DFT results

cubic trisilicon tetranitride, +1.8% shear strain between [001] and [110] by GFN1-xTB (tight binding) -> computed band gap 4.31 eV; vs measured: unstrained Si3N4 (γ, spinel, Fd-3m): band gap 5.05 eV (direct)
vanadium(II) selenide (space group #62) by DFT-LDA -> density of states within about 0.4 eV of the Fermi level 0.900 states/eV per atom